DFT results

DFT-r2SCAN gives a (0001)-oriented surface of ScAgSn (P63mc) a surface energy σ of 1.3 J m⁻².
DFT-r2SCAN predicts that a (0001)-oriented surface of LiNdSeS (R3m) (alternative termination) (remark: may be polar) has a surface energy σ of 0.9 J m⁻².
DFT-r2SCAN predicts that a (331)-oriented surface of ZrNbRe2 (Fm-3m) has a surface energy σ of 3.1 J m⁻².
DFT-r2SCAN predicts that the (010) surface of Ir5Pd2P3 (Cmcm) has a surface energy σ of 1.5 J m⁻².